A neutral Sc-on-Zn antisite (Sc(Zn)) in ScPdZn₄ (F4̄3m) (24 atoms per supercell) was studied in DFT-HSE06, where its average DOS within approximately ±0.4 eV of the Fermi level equals 0.457 states/eV per atom.